Computed values

[PBE0-D3(BJ)] gaseous SnMe3(NEt2): magnitude of the dipole moment = 0.64 D, E_HOMO = -5.65 eV, theoretical HOMO-LUMO energy gap = 5.31 eV, zero-point vibrational correction = 646.6 kJ/mol, absolute entropy at 298 K (standard state) = 523 J/(mol K), harmonic frequency of the strongest IR band = 775 cm⁻¹
[ωB97M-V without VV10//ωB97X-D3(BJ)] gaseous WO2(OMe), name: methoxodioxotungsten: magnitude of the dipole moment = 4.77 D